Calculated properties

| crystal | system | method | remark | static permittivity perpendicular to c (at fixed strain) | static permittivity along c (at fixed strain) |
|---|---|---|---|---|---|
| La-substituted wurtzite Al₀.₇₅Sc₀.₂₅N (8.33% cation-site substitution) | (0001) film, εxx = εyy = -1%, single SQS cell (Al₃₂Sc₁₂La₄N₄₈) | LDA | not checked against measurements | 11.25 | 15.06 |
| Er-substituted wurtzite GaN (16.7% cation-site substitution) | zero external stress, random alloy modelled by one Ga₄₀Er₈N₄₈ SQS | PBEsol | not checked against measurements | 10.91 | 12.80 |
| wurtzite Ga0.75Sc0.25N with Gd on 16.7% of the cation sites | stress-free, one quasi-random Ga28Sc12Gd8N48 cell | HSE06 | not checked against measurements | 11.22 | 14.92 |
| B-substituted wurtzite GaN (4.17% cation-site substitution) | zero external stress, random alloy modelled by one Ga₄₆B₂N₄₈ SQS | HSE06 | not checked against measurements | 9.38 | 10.36 |
| wurtzite AlN with In on 16.7% of the cation sites and Gd on 16.7% of the cation sites | stress-free, one quasi-random Al32In8Gd8N48 cell | PBEsol | - | 10.54 | 12.55 |
| wurtzite GaN with Sc on 25% of the cation sites | stress-free, one quasi-random Ga36Sc12N48 cell | r²SCAN+rVV10 | not checked against measurements | 10.39 | 12.50 |
| Gd-substituted wurtzite GaN (8.33% cation-site substitution) | (0001) film, εxx = εyy = -1%, single SQS cell (Ga₄₄Gd₄N₄₈) | LDA | not checked against measurements | 10.18 | 11.58 |
| wurtzite GaN with Mg on 8.33% of the cation sites and Ta on 4.17% of the cation sites | stress-free, one quasi-random Ga42Mg4Ta2N48 cell | HSE06 | not checked against measurements | 9.55 | 10.70 |
| B-substituted wurtzite Al₀.₇₅Sc₀.₂₅N (12.5% cation-site substitution) | zero external stress, random alloy modelled by one Al₃₀Sc₁₂B₆N₄₈ SQS | PBEsol | - | 11.52 | 15.20 |
| wurtzite GaN with Ca on 4.17% of the cation sites and Ti on 4.17% of the cation sites | stress-free, one quasi-random Ga44Ca2Ti2N48 cell | LDA | not checked against measurements | 10.27 | 11.48 |
| anion-substituted WZ AlN ([P] = 2.08% of anions) | no external stress, supercell composition Al₄₈PN₄₇ | r2SCAN | - | 7.93 | 9.43 |
| wurtzite AlN with In on 25% of the cation sites, with the dopants filling whole columns along c | stress-free, Al36In12N48 cell | HSE06 | - | 8.61 | 9.99 |
| wz-GaN:Zn,Ti with 8.33% Zn and 8.33% Ti as percentages of all cation sites | zero external stress, random alloy modelled by one Ga₄₀Zn₄Ti₄N₄₈ SQS | r²SCAN+rVV10 | not checked against measurements | 10.43 | 12.26 |
| Sc-substituted wurtzite GaN (8.33% cation-site substitution) | zero external stress, random alloy modelled by one Ga₄₄Sc₄N₄₈ SQS | PBEsol | not checked against measurements | 10.41 | 11.75 |
| wz-GaN:Zn,Si with 16.7% Zn and 16.7% Si as percentages of all cation sites | (0001) film, εxx = εyy = 0%, single SQS cell (Ga₃₂Zn₈Si₈N₄₈) | LDA | not checked against measurements | 10.15 | 11.10 |
| Lu-substituted wurtzite GaN (33.3% cation-site substitution) | zero external stress, random alloy modelled by one Ga₃₂Lu₁₆N₄₈ SQS | r²SCAN+rVV10 | not checked against measurements | 10.44 | 12.94 |